Calculated properties

formula & space group & system & method & remark & result \\
\hline
KNa2LaI6 & R3, no. 146 & (0001)-plane biaxial strain: +1% & r²SCAN & - & frequency of the lowest Γ-point optical mode (negative values denote imaginary frequencies) 31.80 cm⁻¹; mean electronic dielectric constant ε_∞ 3.210; directionally averaged long-wavelength refractive index 1.792; refractive index difference n_e − n_o 0.000 \\
ScAgS2 & P-421m, no. 113 & - & PET-OMat-S (machine-learned potential) & without LO-TO splitting & ω_max(Γ) 300 cm⁻¹ \\